First-principles data

1. Co2RhNb (P4/mmm, tetragonal): PET-OMat-S (machine-learned potential) elastic stiffness coefficient c44 166.0 GPa, VRH Poisson's ratio 0.263, isotropic aggregate VP 6.246 km/s, polycrystalline shear wave velocity 3.541 km/s, Debye temperature from elastic constants 497.7 K
2. GaIn3P4 (I422, tetragonal), P = 0.5 GPa: PET-OMat-S (machine-learned potential) average volume per atom 20 Å³/atom
3. 3R-MoSe2, biaxial ε∥ = +0.75%, (0001) plane: PBE+D3(BJ) average volume per atom 20 Å³/atom
4. trigonal Y2O2S, +2% (11-20) biaxial strain, out-of-plane dimension fixed: DFT (PBE) ⟨dNN⟩ 2.417 Å, d_min(S–first shell) 2.926 Å, longest S bond length in the first coordination shell 2.952 Å
5. BiCdSe2Cl, 2D sheet: WC directional harmonic mean hole mass ⟨1/mh*⟩⁻¹ 0.376 m_0
6. ScGe2SbTe5 (P3m1, trigonal): TASK theoretical bandgap energy 0.3 eV
7. Au4N3Cl3 (C2, monoclinic): PET-MAD-S 1.6 (machine-learned potential) E_form 0.7 eV atom⁻¹
8. AlInPSb (Pmm2, orthorhombic), P = 1 GPa: PET-OMat-S (machine-learned potential) average volume per atom 22 Å³/atom
9. Ni2Mn2N (Cmmm, orthorhombic), P = 3 GPa: PW91 magnetic moment 1.2 Bohr magnetons per atom
10. FeNb2B2 (Pmc21, orthorhombic): DFT (PBE) maximum local spin moment 1.870 μ_B
11. ferroelectric orthorhombic ZrO2, biaxial ε∥ = -0.5%, (001) plane: DFT (PBEsol) directional harmonic mean hole mass ⟨1/mh*⟩⁻¹ 1.990 m_0, E_strain 0.812 meV per atom, direction-averaged in-plane stress σip (positive for tension) -2.268 GPa
12. VS2, 2D sheet, at the lattice parameters of MoS2: DFT (PBE) maximum local spin moment 0.881 μ_B
13. ZnMgO2 (Pmm2, orthorhombic), atomic ordering with Pmm2 symmetry: HSE06@PBE theoretical bandgap energy 3.3 eV; vs expt.: Mg0.5Zn0.5O (alloy): band gap = 4.5 eV (film, metastable solid solution)
14. w-BN (P63mc): DFT (r2SCAN) theoretical bandgap energy 5.8 eV; vs expt.: BN (hexagonal, P63/mmc): band gap = 6.4 eV (approximate)
15. Sn2NCl (R-3m, rhombohedral): optB88-vdW DOS within ~0.2 eV of EF 0.199 states/eV per atom, mean magnitude of the group velocity on the Fermi surface 5.115 10⁵ m/s
16. InAgCs2Cl6 double perovskite (Fm-3m, cubic), +4.5% (001) biaxial strain, out-of-plane dimension fixed: DFT (PBE) directional harmonic mean hole mass ⟨1/mh*⟩⁻¹ 1.023 m_0, E_strain 12.78 meV per atom, direction-averaged in-plane stress σip (positive for tension) 1.028 GPa
17. Al2InBP4 (R3m, rhombohedral): hybrid DFT (HSE06) theoretical bandgap energy 1.1 eV
18. TiSiO4 (R-3m, rhombohedral), P = 2 GPa: SevenNet-l3i5 (machine-learned potential) average volume per atom 20 Å³/atom
19. Mg2GeSiN4 (Pc, monoclinic), P = 10 GPa: DFT (PBEsol) average volume per atom 11 Å³/atom
20. Al5Ag3 (P4/mmm, tetragonal): PET-OMAD-S (machine-learned potential) arithmetic mean of the Voigt and Reuss shear moduli 22.94 GPa, isotropic Young's modulus in the Voigt–Reuss–Hill (VRH) scheme 63.59 GPa, elastic stiffness coefficient c11 145.2 GPa, elastic stiffness coefficient c12 74.58 GPa, elastic stiffness coefficient c13 61.45 GPa, elastic stiffness coefficient c33 153.1 GPa
21. NbSiC2 (P3m1, trigonal): DFT (r2SCAN) DOS within ~0.2 eV of EF 0.213 states/eV per atom
22. WTaSe3Te (Imm2): PBE+D3(BJ) ρ 9.292 g/cm3, ⟨dNN⟩ 2.595 Å, a-axis lattice constant 3.408 Å, cell parameter along the b axis 25.93 Å, cell length c 5.899 Å, average nearest-neighbor distance at the 6-coordinate Ta site 2.591 Å
23. Hf3Si3N8 (Pm): HSE06@PBE theoretical direct gap Eg,dir 3.394 eV
24. BaCdVO4 (I4mm): DFT (r2SCAN) DOS within ~0.2 eV of EF 0.332 states/eV per atom, spin polarization around the Fermi energy 98.10 %, maximum local spin moment 0.981 μ_B
25. ScGeSe2I (I-4m2, tetragonal): DFT (PBEsol) ρ 4.551 g/cm3, ⟨dNN⟩ 2.666 Å, a-axis lattice constant 4.216 Å, cell length c 16.52 Å, average nearest-neighbor distance at the 6-coordinate Ge site 2.886 Å
26. VSn2Se6 (P-3m1), +3.38% shear strain between [11-20] and [0001]: PBE+D3(BJ) magnetic moment 0.1 Bohr magnetons per atom
27. SnPtS2Se2, sheet: DFT (PBEsol) EA 4.7 eV
28. Ga2La4N5 (C2/m, monoclinic): DFT (PBEsol) average nearest-neighbor distance at the 2-coordinate Ga site 1.853 Å
29. ScLaMgO4 (I4mm, tetragonal): DFT (r2SCAN) theoretical direct gap Eg,dir 3.389 eV
30. Ga3As2N5 (I-4m2, tetragonal): DFT (LDA) DOS within ~0.2 eV of EF 0.337 states/eV per atom
31. 1T-HfSe2 (P-3m1): r2SCAN+rVV10 average volume per atom 25 Å³/atom
32. NbTiSr2O6 (P4/mmm, tetragonal), -3% (001) biaxial strain, out-of-plane dimension fixed: rev-vdW-DF2 theoretical bandgap energy 0.0 eV